First-principles data

1. boron at the [1-10] tilt Σ3 (112) symmetric coincidence-site-lattice grain boundary in BCC W, one solute atom per 0.74 nm²: RPBE (remark: only its sign in r2SCAN was checked against measurements) Rice-Wang change in work of separation per solute atom, solute at its most stable site on either fracture surface (negative if embrittling) -0.93 eV